Computed values

| Compound | Space group | System | Theory | Remark | Result |
|---|---|---|---|---|---|
| Ni$_2$PdPtSi$_2$ | P3m1, #156 | - | GGA-PBE | - | mean atomic volume 13.5 A^3/atom |
| cubic perovskite magnesium titanium trioxide | - | - | WC | - | electron band mass 0.32 m_0 |
| CrYGe$_3$ | P6$_3$/mmc, #194 | magnetic moments reversed on every other (0001) plane | WC | - | average DOS within approximately ±0.2 eV of the Fermi level 0.651 states/eV per atom; maximum local spin moment 1.203 μ_B |
| titanium(III) nitride | - | lattice parameters set to ZrN values | GGA-PBE | without LO-TO splitting | maximum zone-center phonon frequency (no LO-TO splitting) 244 cm-1 |
| InScN$_2$ | Pm, #6 | - | GGA-PBEsol | - | directionally averaged hole effective mass (harmonic mean) 0.576 m_0; ΔE relative to the P2/m configuration -11.83 meV per atom |
| D022 tantalum trialuminide | - | - | r²SCAN | without LO-TO splitting | maximum zone-center phonon frequency (no LO-TO splitting) 369 cm-1 |
| Pb$_4$MgSe$_2$Te$_3$ | I$\bar{4}$m2, #119 | - | GGA-PBEsol | - | formation enthalpy -0.34 eV/atom |
| silver monochloride | - | freestanding sheet | r2SCAN+D3(BJ) | - | electron affinity χ 4.78 eV |